With HSE06 with spin–orbit coupling, we obtain for electrons in BaV2O6 in C222 a maximum S²σ/τ at 300 K of 10 ×10¹⁰ W/(m K² s), a maximum S²σ/τ at 600 K of 17 ×10¹⁰ W/(m K² s) and a maximum S²σ/τ at 900 K of 18 ×10¹⁰ W/(m K² s).

With HSE06 with spin–orbit coupling, we obtain for electron transport in monoclinic Na$_2$B$_{12}$H$_{12}$ a maximum S²σ/τ at 300 K of 3.1 ×10¹⁰ W/(m K² s), a maximum S²σ/τ at 600 K of 8.5 ×10¹⁰ W/(m K² s) and a maximum S²σ/τ at 900 K of 15 ×10¹⁰ W/(m K² s).

With HSE06 with spin–orbit coupling, we obtain for electron transport in Mg$_2$SeS in No. 115 a maximum S²σ/τ at 300 K of 2.1 ×10¹⁰ W/(m K² s), a maximum S²σ/τ at 600 K of 7.7 ×10¹⁰ W/(m K² s) and a maximum S²σ/τ at 900 K of 16 ×10¹⁰ W/(m K² s).

With HSE06 with spin–orbit coupling, we obtain for holes in GaInTe$_3$ in No. 9 a (PF/τ)_max (300 K, abs(S) ≥ 100 μV/K) of 3.2 ×10¹⁰ W/(m K² s) and a (PF/τ)_max (600 K, abs(S) ≥ 100 μV/K) of 14 ×10¹⁰ W/(m K² s).

Calculations on holes in SrHfO3 in R-3c with r2SCAN with spin–orbit coupling yield a maximum S²σ/τ at 300 K of 35 ×10¹⁰ W/(m K² s), a maximum S²σ/τ at 600 K of 59 ×10¹⁰ W/(m K² s) and a maximum S²σ/τ at 900 K of 70 ×10¹⁰ W/(m K² s).

With HSE06 with spin–orbit coupling, we obtain for electrons in HgZnTe2 in P-4m2 a (PF/τ)_max (600 K, abs(S) ≥ 100 μV/K) of 2.6 ×10¹⁰ W/(m K² s) and a (PF/τ)_max (900 K, abs(S) ≥ 100 μV/K) of 5.4 ×10¹⁰ W/(m K² s).

Calculations on holes in Sr2TiSnO6 in C2/m with r2SCAN with spin–orbit coupling yield a maximum S²σ/τ at 300 K of 25 ×10¹⁰ W/(m K² s), a maximum S²σ/τ at 600 K of 51 ×10¹⁰ W/(m K² s) and a maximum S²σ/τ at 900 K of 63 ×10¹⁰ W/(m K² s).

Calculations on holes in YAlS3 in Pnma with HSE06 with spin–orbit coupling yield a maximum S²σ/τ at 300 K of 6.2 ×10¹⁰ W/(m K² s), a maximum S²σ/τ at 600 K of 19 ×10¹⁰ W/(m K² s) and a maximum S²σ/τ at 900 K of 32 ×10¹⁰ W/(m K² s).

Calculations on electron transport in MgBa$_2$AsP in No. 36 with HSE06 with spin–orbit coupling yield a maximum S²σ/τ at 300 K of 4.2 ×10¹⁰ W/(m K² s), a maximum S²σ/τ at 600 K of 14 ×10¹⁰ W/(m K² s) and a maximum S²σ/τ at 900 K of 27 ×10¹⁰ W/(m K² s).

With HSE06 with spin–orbit coupling, we obtain for electrons in SrIn2O4 in Pnma a maximum S²σ/τ at 300 K of 2.2 ×10¹⁰ W/(m K² s), a maximum S²σ/τ at 600 K of 6.0 ×10¹⁰ W/(m K² s) and a maximum S²σ/τ at 900 K of 11 ×10¹⁰ W/(m K² s).

Calculations on electrons in chalcopyrite BeSiN2 in I-42d with HSE06 with spin–orbit coupling yield a maximum S²σ/τ at 300 K of 6.8 ×10¹⁰ W/(m K² s), a maximum S²σ/τ at 600 K of 21 ×10¹⁰ W/(m K² s) and a maximum S²σ/τ at 900 K of 40 ×10¹⁰ W/(m K² s).

With r2SCAN with spin–orbit coupling, we obtain for holes in Cd$_4$SeS$_3$ in No. 31 a maximum S²σ/τ at 300 K of 9.9 ×10¹⁰ W/(m K² s), a maximum S²σ/τ at 600 K of 28 ×10¹⁰ W/(m K² s) and a maximum S²σ/τ at 900 K of 44 ×10¹⁰ W/(m K² s).

With HSE06 with spin–orbit coupling, we obtain for electrons in monoclinic BaBiO3 in C2/m a maximum S²σ/τ at 300 K of 5.9 ×10¹⁰ W/(m K² s), a maximum S²σ/τ at 600 K of 20 ×10¹⁰ W/(m K² s) and a maximum S²σ/τ at 900 K of 39 ×10¹⁰ W/(m K² s).

Calculations on electron transport in Ga$_3$AsTe$_2$Se in No. 8 with r2SCAN with spin–orbit coupling (remark: The undoped crystal's own electrons and holes change the coefficient by 10 μV/K or more up to 10¹⁸ per cm³ at 900 K, and the second set's often at heavier doping and lower temperature too. Those values hang on the gap, and on giving electrons and holes the same relaxation time. r2SCAN usually makes a gap too narrow. HSE06 gives these bands a gap of 1.31 eV) yield a maximum S²σ/τ at 300 K of 7.7 ×10¹⁰ W/(m K² s), a maximum S²σ/τ at 600 K of 25 ×10¹⁰ W/(m K² s) and a maximum S²σ/τ at 900 K of 46 ×10¹⁰ W/(m K² s).

With r2SCAN with spin–orbit coupling, we obtain for electron transport in PtPdS$_2$ in No. 47 (remark: The undoped crystal's own electrons and holes change the coefficient by 10 μV/K or more up to 10¹⁹ per cm³ at 300 K, up to 10²⁰ at 600 K and up to 10²⁰ at 900 K, and the second set's often at heavier doping and lower temperature too. Those values, of which some even have their sign reversed, hang on the gap, and on giving electrons and holes the same relaxation time. r2SCAN usually makes a gap too narrow. HSE06 gives these bands a gap of 0.96 eV) a maximum S²σ/τ at 300 K of 7.3 ×10¹⁰ W/(m K² s), a maximum S²σ/τ at 600 K of 23 ×10¹⁰ W/(m K² s) and a maximum S²σ/τ at 900 K of 42 ×10¹⁰ W/(m K² s).

Calculations on holes in HoAs in No. 225 with r2SCAN with spin–orbit coupling (remark: The undoped crystal's own electrons and holes change the coefficient by 10 μV/K or more up to 10²⁰ per cm³ at 300 K, up to 10²¹ at 600 K and up to 10²¹ at 900 K, and the second set's often at heavier doping and lower temperature too. Those values, of which some even have their sign reversed, hang on the overlap, and on giving electrons and holes the same relaxation time. r2SCAN can close a real gap. In the DFT code and without spin-orbit coupling, HSE06 gives these bands no gap) yield a maximum S²σ/τ at 300 K of 0.92 ×10¹⁰ W/(m K² s), a maximum S²σ/τ at 600 K of 3.4 ×10¹⁰ W/(m K² s) and a maximum S²σ/τ at 900 K of 6.8 ×10¹⁰ W/(m K² s).

With r2SCAN with spin–orbit coupling, we obtain for electron transport in zinc blende CdO (remark: The undoped crystal's own electrons and holes change the coefficient by 10 μV/K or more up to 10¹⁸ per cm³ at 300 K, up to 10¹⁹ at 600 K and up to 10¹⁹ at 900 K, and the second set's often at heavier doping and lower temperature too. Those values hang on the gap, and on giving electrons and holes the same relaxation time. r2SCAN usually makes a gap too narrow. HSE06 gives these bands a gap of 0.97 eV) a maximum S²σ/τ at 300 K of 0.73 ×10¹⁰ W/(m K² s), a maximum S²σ/τ at 600 K of 2.6 ×10¹⁰ W/(m K² s) and a maximum S²σ/τ at 900 K of 5.5 ×10¹⁰ W/(m K² s).

Calculations on electron transport in Ruddlesden-Popper SnBa$_2$O$_4$ in No. 139 with r2SCAN with spin–orbit coupling yield a (PF/τ)_max (900 K, abs(S) ≥ 100 μV/K) of 13 ×10¹⁰ W/(m K² s).

Calculations on holes in KOH in No. 14 with r2SCAN with spin–orbit coupling yield a maximum S²σ/τ at 300 K of 11 ×10¹⁰ W/(m K² s), a maximum S²σ/τ at 600 K of 17 ×10¹⁰ W/(m K² s) and a maximum S²σ/τ at 900 K of 19 ×10¹⁰ W/(m K² s).

Calculations on electron transport in ZnBeSi$_2$As$_4$ in No. 82 with r2SCAN with spin–orbit coupling yield a maximum S²σ/τ at 300 K of 13 ×10¹⁰ W/(m K² s), a maximum S²σ/τ at 600 K of 36 ×10¹⁰ W/(m K² s) and a maximum S²σ/τ at 900 K of 74 ×10¹⁰ W/(m K² s).

Calculations on holes in YCd4O(BO3)3 in Cm with HSE06 with spin–orbit coupling yield a maximum S²σ/τ at 300 K of 9.4 ×10¹⁰ W/(m K² s), a maximum S²σ/τ at 600 K of 14 ×10¹⁰ W/(m K² s) and a maximum S²σ/τ at 900 K of 16 ×10¹⁰ W/(m K² s).

With HSE06 with spin–orbit coupling, we obtain for electron transport in TeSeO$_4$ in No. 9 a maximum S²σ/τ at 300 K of 17 ×10¹⁰ W/(m K² s), a maximum S²σ/τ at 600 K of 36 ×10¹⁰ W/(m K² s) and a maximum S²σ/τ at 900 K of 54 ×10¹⁰ W/(m K² s).

Calculations on electron transport in SnZnAsP in No. 9 with HSE06 with spin–orbit coupling yield a maximum S²σ/τ at 300 K of 11 ×10¹⁰ W/(m K² s), a maximum S²σ/τ at 600 K of 38 ×10¹⁰ W/(m K² s) and a maximum S²σ/τ at 900 K of 78 ×10¹⁰ W/(m K² s).

With HSE06 with spin–orbit coupling, we obtain for electron transport in Ga$_3$Cs in No. 119 a maximum S²σ/τ at 300 K of 10 ×10¹⁰ W/(m K² s), a maximum S²σ/τ at 600 K of 26 ×10¹⁰ W/(m K² s) and a maximum S²σ/τ at 900 K of 49 ×10¹⁰ W/(m K² s).

Calculations on electron transport in carlfriesite (CaTe$_3$O$_8$) with HSE06 with spin–orbit coupling yield a maximum S²σ/τ at 300 K of 14 ×10¹⁰ W/(m K² s), a maximum S²σ/τ at 600 K of 33 ×10¹⁰ W/(m K² s) and a maximum S²σ/τ at 900 K of 47 ×10¹⁰ W/(m K² s).

Calculations on electron transport in Zn$_2$MgO$_3$ in No. 71 with r2SCAN with spin–orbit coupling yield a maximum S²σ/τ at 300 K of 2.1 ×10¹⁰ W/(m K² s), a maximum S²σ/τ at 600 K of 5.9 ×10¹⁰ W/(m K² s) and a maximum S²σ/τ at 900 K of 11 ×10¹⁰ W/(m K² s).

Calculations on electron transport in Au$_2$Ba$_5$O$_8$ in No. 139 with r2SCAN with spin–orbit coupling yield a maximum S²σ/τ at 300 K of 3.6 ×10¹⁰ W/(m K² s), a maximum S²σ/τ at 600 K of 9.8 ×10¹⁰ W/(m K² s) and a maximum S²σ/τ at 900 K of 16 ×10¹⁰ W/(m K² s).

Calculations on electron transport in Li$_2$Sb in No. 190 with r2SCAN with spin–orbit coupling (remark: The undoped crystal's own electrons and holes change the coefficient by 10 μV/K or more up to 10²¹ per cm³ at 300 K, up to 10²⁰ at 600 K and up to 10²⁰ at 900 K, and the second set's often at heavier doping and lower temperature too. Those values, of which some even have their sign reversed, hang on the overlap, and on giving electrons and holes the same relaxation time. r2SCAN can close a real gap. HSE06 gives these bands no gap) yield a maximum S²σ/τ at 300 K of 3.8 ×10¹⁰ W/(m K² s), a maximum S²σ/τ at 600 K of 13 ×10¹⁰ W/(m K² s) and a maximum S²σ/τ at 900 K of 30 ×10¹⁰ W/(m K² s).

Calculations on holes in AlGaAg$_2$Se$_4$ in No. 82 with HSE06 with spin–orbit coupling yield a maximum S²σ/τ at 300 K of 13 ×10¹⁰ W/(m K² s), a maximum S²σ/τ at 600 K of 33 ×10¹⁰ W/(m K² s) and a maximum S²σ/τ at 900 K of 48 ×10¹⁰ W/(m K² s).

With HSE06 with spin–orbit coupling, we obtain for electron transport in RuBa$_2$H$_6$ in No. 225 a maximum S²σ/τ at 300 K of 32 ×10¹⁰ W/(m K² s), a maximum S²σ/τ at 600 K of 57 ×10¹⁰ W/(m K² s) and a maximum S²σ/τ at 900 K of 75 ×10¹⁰ W/(m K² s).

Calculations on holes in AgPSe in No. 62 with HSE06 with spin–orbit coupling yield a (PF/τ)_max (300 K, abs(S) ≥ 100 μV/K) of 4.2 ×10¹⁰ W/(m K² s).

Calculations on electron transport in GaYO$_3$ in No. 15 with r2SCAN with spin–orbit coupling yield a maximum S²σ/τ at 300 K of 2.7 ×10¹⁰ W/(m K² s), a maximum S²σ/τ at 600 K of 7.4 ×10¹⁰ W/(m K² s) and a maximum S²σ/τ at 900 K of 13 ×10¹⁰ W/(m K² s).